| crystal | system | functional | remark | segregation energy from the same sort of site in bulk Al3Sc (negative if bound) at the most stable site [eV] |
|---|---|---|---|---|
| interstitial B at the Σ5 (310)[001] symmetric tilt grain boundary in L12 Al3Sc | 0.95 solute atoms per nm² | RPBE | not checked against measurements | -0.92 |